DFT results

Crystal	Symmetry	System	Method	Result
SrPb	Cmcm	-	GGA-PBE	net spin moment 0.0 μB per atom
Ir3InB4	P63/m, #176	-	r²SCAN	average volume per atom 11 A^3/atom
ThAl2	P6/mmm	interstitial H	r²SCAN	interstitial hydrogen binding energy 0.10 eV; excess volume of the cell with one added H atom over the pristine cell -0.9 Å3; total magnetic moment of the cell with one extra H atom relative to the pristine cell 0.00 μ_B
Zn3MoN4	Pmn21, #31	-	the study of doping limits (r2SCAN, against HSE06's band edges)	E_pin(p-type) − E_VBM 0.96 eV; n-type doping limit below the conduction band minimum 0.04 eV; higher of the two doping limits, each measured into the gap from its band edge 0.96 eV
LaPt2Si	Cmcm	-	r²SCAN	mass per unit volume 11.57 g/cm3; decomposition energy (negative if stable) -30 meV per atom; cohesive energy per atom 6.22 eV/atom; D(EF) 0.57 per eV per atom
TcRh	P-6m2, #187	-	r2SCAN+rVV10	mass per unit volume 12.14 g/cm3; decomposition energy (negative if stable) 2 meV per atom; cohesive energy per atom 6.37 eV/atom; D(EF) 0.85 per eV per atom
Si with 1×10¹³ cm⁻³ Ga at +0.45% strain	-	-	effective-mass theory with HSE06 parameters and dopant level	EB 44.1 meV
LiCaH3	Pm-3m	-	evGW0 from PBE	smallest direct gap from eigenvalue self-consistent GW0 5.13 eV
Na2CuH3	P-62m, #189	-	GGA-PBE	formation enthalpy -0.1 eV/atom
zirconium in a silica zeolite of chabazite topology with 2 germanium atoms	-	-	r2SCAN-D4	−ΔE_ads(CH3CN) 107 kJ/mol; volumetric mass density 1.82 g/cm3; maximum diameter of a sphere that can diffuse through 3.5 Å
KCu3S2	C2/m, #12	-	r²SCAN	net spin moment 0.0 μB per atom
Y8N7	Fm-3m	compare: mixture	PBE against the same mixture	E(compound) − E(competing-phase mixture) in DFT-PBE 8 meV per atom